compound  system  functional  remark  result
pristine (-111) facet of m-HfO2  N atom (bonded to H and 2 C, and to Hf of the surface) of intact adsorbed HNMe2, surface coverage 0.76 nm⁻²  r2SCAN ΔSCF on r2SCAN+rVV10 geometries  its lab check passed, but had no case like this  binding energy E_b of the nitrogen 1s level with respect to the vacuum level of the surface without adsorbates (calibrated to one measured line) 405.26 eV
bare Al(111) slab  N atom (in H3N2; bonded to 2 H and N, and to Al of the surface) of the adsorbed product of the step N2H4 → NHNH2* + H* (N2H4 dissociates at a bond to H), surface coverage 0.91 nm⁻²  PBEsol ΔSCF on r2SCAN+rVV10 geometries  its lab check passed, but had no case like this; the product may have lower forms  N 1s binding energy (referenced to the Fermi level, calibrated to one measured line) 401.03 eV
Si(100)-(2×1), with one OH and one H on each dimer, and every OH on the same side of the row  N atom (in C6H19AlN3; bonded to 2 C and Al) of reacted Al(NMe2)3 (turned into C6H19AlN3 (with H from the slab, on O)), coverage 0.85 per nm²  HSE06 ΔSCF on r2SCAN+rVV10 geometries  its lab check passed, but had no case like this; the surface is metastable, as it has a lower form; other products may be lower  binding energy E_b of the nitrogen 1s level with respect to the vacuum level of the surface without adsorbates (calibrated to one measured line) 402.55 eV
bare NiSi(010), in the setting Pnma, whose b is the shortest axis  N atom (bonded to 2 C and Ta; N-C 1.45 Å, N-Ta 1.94 Å; one of 2 alike) of intact adsorbed Ta(NMe2)5, coverage 0.44 per nm²  r2SCAN ΔSCF on r2SCAN+rVV10 geometries  its lab check passed, but had no case like this; the thin slab distorts; the surface is metastable, as it has a lower form; at best metastable, as a reacted form is lower; a charge-transfer final state, so the main line may lie higher  N 1s binding energy (referenced to the Fermi level, calibrated to one measured line) 399.31 eV
bare (10-10)-oriented β-Si3N4 surface  surface N atom (bonded to 3 Si, and to Hf of the adsorbate; level with the adsorbate-free surface's top heavy atom; one of 2 alike) beside intact adsorbed HfCl4, surface coverage 0.76 nm⁻²  PBEsol ΔSCF on r2SCAN+rVV10 geometries  its lab check passed, but had no case like this; partly dissociated, with a bond stretched by over 18%; at best metastable, as a reacted form is lower  binding energy E_b of the nitrogen 1s level with respect to the vacuum level of the surface without adsorbates (calibrated to one measured line) 404.58 eV; ΔE_B(N 1s) relative to the substrate line 0.92 eV
bare AlN(10-10) surface  surface N atom (bonded to Al, and to C of the adsorbate; 1.9 Å above the adsorbate-free surface's top heavy atom) beside reacted W(CO)6 (split into C6O5W (on Al and N) and O (on Al)), surface coverage 1.08 nm⁻²  HSE06 ΔSCF on r2SCAN+rVV10 geometries  its lab check passed, but had no case like this; other products may be lower  binding energy E_b of the nitrogen 1s level with respect to the vacuum level of the surface without adsorbates (calibrated to one measured line) 403.23 eV; ΔE_B(N 1s) relative to the substrate line 2.10 eV
(101) face of alpha-cristobalite SiO2 with 2.4 O-bound trimethylsilyl groups and 2.4 OH groups per square nanometre  N atom (in a molecule with no bond to the surface; bonded to 2 C and Zr; one of 3 alike) of intact adsorbed ZrCp(NMe2)3, surface coverage 0.61 nm⁻²  PBEsol ΔSCF on r2SCAN+rVV10 geometries  its lab check passed, but had no case like this; one of several forms of this termination  binding energy E_b of the nitrogen 1s level with respect to the vacuum level of the surface without adsorbates (calibrated to one measured line) 402.21 eV
hydroxylated monoclinic ZrO2(-111), with 4.5 bridging OH per nm²  N atom (bonded to N) of intact adsorbed N2O, coverage 0.75 per nm²  HSE06 ΔSCF on r2SCAN+rVV10 geometries  its lab check passed, but had no case like this; less sure, as electrons probably drifted into a level that the hole pulls down  binding energy E_b of the nitrogen 1s level with respect to the vacuum level of the surface without adsorbates (calibrated to one measured line) 407.33 eV
amorphous Si2N2O with surface densities of 1.7 NH2, 3.4 OH and 3.4 NH per nm²  surface N atom (bonded to H and 3 Si; donating an H bond to O; 2.0 Å below the adsorbate-free surface's top heavy atom) beside intact adsorbed HfI4, surface coverage 0.85 nm⁻²  HSE06 ΔSCF on r2SCAN+rVV10 geometries  its lab check passed, but had no case like this; one small patch, and a learned potential made the glass; the surface is metastable, as it has a lower form; a bond of the surface opens  binding energy E_b of the nitrogen 1s level with respect to the vacuum level of the surface without adsorbates (calibrated to one measured line) 404.01 eV; ΔE_B(N 1s) relative to the substrate line 1.74 eV
(111) face of TiN with NH filling all positions of the missing next nitrogen layer  surface N atom (bonded to 3 Ti, and to Si of the adsorbate; level with the adsorbate-free surface's top heavy atom) beside the adsorbed product of the step N-H* + SiH3(NiPr2) → N-SiH3* + HNiPr2, surface coverage 1.08 nm⁻²  PBEsol ΔSCF on r2SCAN+rVV10 geometries  its lab check passed, but had no case like this; an idealized termination; the product may have lower forms  N 1s binding energy (referenced to the Fermi level, calibrated to one measured line) 396.64 eV; ΔE_B(N 1s) relative to the substrate line -0.80 eV
bare Cu(100) slab  N atom (bonded to N and O, and to Cu of the surface) of intact adsorbed N2O, surface coverage 0.99 nm⁻²  PBEsol ΔSCF on r2SCAN+rVV10 geometries  at best metastable, as a reacted form is lower  N 1s binding energy (referenced to the Fermi level, calibrated to one measured line) 399.95 eV
amorphous Al2O3 with 7.2 OH per nm²  N atom (bonded to 2 C and Hf; one of 3 alike) of intact adsorbed Hf(NEtMe)4, coverage 0.45 per nm²  r2SCAN ΔSCF on r2SCAN+rVV10 geometries  its lab check passed, but had no case like this; one small patch, and a learned potential made the glass; the surface is metastable, as it has a lower form; at best metastable, as a reacted form is lower  binding energy E_b of the nitrogen 1s level with respect to the vacuum level of the surface without adsorbates (calibrated to one measured line) 402.88 eV